Calculated properties

Ta3V2C5 (space group C2/m); r2SCAN+SOC; electronic DOS in a window of about ±0.4 eV centered on the Fermi energy: 0.353 states/eV per atom